Calculations on Pd3Pt5 (R-3m) with DFT-r2SCAN yield a calculated Eg^SOC of 0.00 eV.

Calculations on ZrAu6Al2 (P-3m1) with DFT-r2SCAN yield an interband contribution to ε2 at 3 eV of 12 and an interband contribution to ε2 at 5 eV of 6.5.

With r2SCAN+rVV10, we obtain for VC10N2H8F3 (I222) a B/G of 2.18, a longitudinal sound velocity of 5.83 km/s, a transverse sound velocity of 3.11 km/s, an average sound velocity of 3.48 km/s, a ΘD of 486 K and a minimum lattice thermal conductivity κ_min of 1.5 W/m·K.

With DFT-r2SCAN, we obtain for TiTaAu4 (P4/mmm) (remark: metallic, and in good metals electrons carry most of the heat) a B/G of 3.41, a longitudinal sound velocity of 3.73 km/s, a transverse sound velocity of 1.72 km/s, an average sound velocity of 1.93 km/s, a ΘD of 223 K and a minimum lattice thermal conductivity κ_min of 0.60 W/m·K.

Calculations on GdPtSi (I41md) with DFT-r2SCAN yield an electron occupation of the 3p subshell per silicon atom of 3.0 and an occupied Si 3p band center relative to the Fermi level of -3.11 eV.

With DFT-r2SCAN, we obtain for Ba2Zn3Sb2O2 (I4/mmm) a formation energy from the elements of -1.34 eV/atom.

Calculations on CaCdPH (P63mc) with DFT-r2SCAN yield a r2SCAN band gap before spin-orbit correction of 1.47 eV.

Calculations on Sr2YAu4Ga3 (P-4m2) with DFT-r2SCAN yield a V/N of 23.1 Å³ per atom.

With DFT-r2SCAN, we obtain for TbRuGe (Pnma) a V/N of 18.7 Å³ per atom.

With r2SCAN+U+rVV10, we obtain for Tl2MnGeBr6 (R-3) a germanium 4s band centre (filled states only, valence band top at zero) of -6.28 eV, an electron occupation of the 4p subshell per germanium atom of 1.6, an electron occupation of the 4p subshell per bromine atom of 5.4 and a bromine 4p band centre (filled states only, valence band top at zero) of -2.30 eV.

With r2SCAN+rVV10, we obtain for NaZnInCl4 (P21/m) a shortest Zn–Cl bond length of 2.25 Å, a shortest Na–Cl bond length of 2.77 Å and a shortest In–Cl bond length of 2.97 Å.

With DFT-HSE06, we obtain for TlSrCeCl6 (P-31c) a maximum magnitude of the atomic-sphere moment μ(Ce) of 0.98 μ_B.

Calculations on K3AsS4 (Pnma) with r2SCAN+rVV10 yield a C11 of 36.8 GPa, a C12 of 17.8 GPa, a C13 of 11.3 GPa, a C22 of 34.3 GPa, a C23 of 12.1 GPa and a C33 of 33.8 GPa.

With DFT-r2SCAN, we obtain for HfTi2Al (Cmcm) a ⟨ε2^inter⟩ (800–2500 nm) of 46.

With DFT-r2SCAN, we obtain for Fr2AmF8 (I4/mmm) a Vzz(Fr) of 9.21 ×10²¹ V/m², an EFG asymmetry parameter η at the Fr site of 0.00, a Vzz(F) of 13.6 ×10²¹ V/m² and an EFG asymmetry parameter η at the F site of 0.06.

With DFT-r2SCAN, we obtain for SrCu9Si2 (I41/amd) a shortest Cu–Si bond length of 2.38 Å and a shortest Sr–Cu bond length of 3.18 Å.

With DFT-r2SCAN, we obtain for Y8RhCu2 (C2/m) a Vzz(Rh) of 5.14 ×10²¹ V/m², an EFG asymmetry parameter η at the Rh site of 0.70, a Vzz(Cu) of -4.12 ×10²¹ V/m², an EFG asymmetry parameter η at the Cu site of 0.68, a Cu quadrupolar coupling magnitude of 21.9 MHz and a highest ν_NQR(Cu) of 11.8 MHz.

Calculations on FeCl2 (C2/m) with r2SCAN+U+rVV10 yield a Vzz(Fe) of 20.3 ×10²¹ V/m², an EFG asymmetry parameter η at the Fe site of 0.10, a Vzz(Cl) of -2.56 ×10²¹ V/m², an EFG asymmetry parameter η at the Cl site of 0.21, a Cl quadrupolar coupling magnitude of 5.06 MHz and a highest ν_NQR(Cl) of 2.55 MHz.

With DFT-r2SCAN, we obtain for Ni14CuGa (Amm2) an average QTAIM charge of Ni of -0.03 e, an average QTAIM charge of Cu of -0.01 e and an average QTAIM charge of Ga of 0.41 e.

Calculations on PdAu2Bi (P4/mmm) with DFT-r2SCAN yield a resistivity–mean free path product along the worst axis of 14.2 ×10⁻¹⁶ Ω m².

With DFT-r2SCAN, we obtain for SrScBS4 (P21/m) a Sc quadrupolar coupling magnitude of 17.4 MHz, a highest ν_NQR(Sc) of 3.48 MHz, a Vzz(B) of 0.24 ×10²¹ V/m², an EFG asymmetry parameter η at the B site of 0.56, a B quadrupolar coupling magnitude of 0.240 MHz and a highest ν_NQR(B) of 0.126 MHz.

With DFT-r2SCAN, we obtain for La2Rh6SnB (R-3m) a Drude plasma energy ħΩ_p of 3.13 eV, a root-mean-square Fermi velocity of 3.28 ×10⁵ m/s, a ρλ of 18.3 ×10⁻¹⁶ Ω m², a ħω_p,min of 2.52 eV, an ωp,max of 3.39 eV and a ρλ product along the best axis of 16.2 ×10⁻¹⁶ Ω m².

Calculations on Ca2Pt5InAl2 (P4/mbm) with DFT-r2SCAN yield an absorption cross section per particle volume (C_abs/V) for a small sphere immersed in water, 400 to 700 nm of 26 μm²/μm³ and an absorption cross section per particle volume (C_abs/V) for a small sphere immersed in water, 700 to 1350 nm of 3.7 μm²/μm³.

Calculations on Gd3NiPdAgIn3 (P-6) with DFT-r2SCAN yield a shortest Ni–In bond length of 2.70 Å, a shortest Ag–In bond length of 2.95 Å, a shortest Pd–In bond length of 2.97 Å and a shortest Gd–Pd bond length of 2.98 Å.

With DFT-r2SCAN, we obtain for V3Co20B6 (Fm-3m) an average QTAIM charge of V of 1.19 e, an average QTAIM charge of Co of -0.03 e and an average QTAIM charge of B of -0.48 e.

Calculations on YCu2Si2 (P4/nmm) with DFT-r2SCAN yield an unscreened intraband plasma energy of 4.76 eV, a minimum Drude plasma frequency over polarization directions of 4.27 eV, a first (lowest) plasmon energy of 16.41 eV, a solar absorptance of an opaque sample of 42 %, a luminous transmittance T_lum for a 10 nm thin film of 23 % and a spectral width of the indefinite-permittivity range of 0.00 eV.

Calculations on LuZn3GaO6 (R3m) with r2SCAN shifted to the HSE06 gap yield a n(E ⊥ c) at 589 nm of 1.96 and an index of refraction along c at a wavelength of 589 nm of 1.94.

With DFT-r2SCAN, we obtain for Hf2Nb2Zn (I4/mmm) a resistivity–mean free path product along the worst axis of 21.0 ×10⁻¹⁶ Ω m².

With r2SCAN+U, we obtain for NiSn3(PO4)4 (Pm) an average QTAIM atomic volume of Ni of 10.0 Å³, an average QTAIM atomic volume of Sn of 12.8 Å³, an average QTAIM atomic volume of P of 2.8 Å³ and an average QTAIM atomic volume of O of 15.1 Å³.

Calculations on NdTm3S6 (P21/m) with r2SCAN shifted to the HSE06 gap (remark: 4f levels left out) yield a calculated blueshift of the absorption onset from the bandgap of 0.69 eV, a photon energy hν at the 10 per micron onset of direct absorption of 3.87 eV, a direct absorption coefficient at 589 nm of 0.050 per μm and an ideal solar cell efficiency for a 0.5 μm thick absorber with direct absorption only of 10.0 %.

With r2SCAN+U, we obtain for Ra2YbPuO6 (Fm-3m) a V/N of 16.6 Å³ per atom.

With DFT-HSE06, we obtain for CsK2TlI4 (P2/m) a calculated energy band gap of 4.22 eV.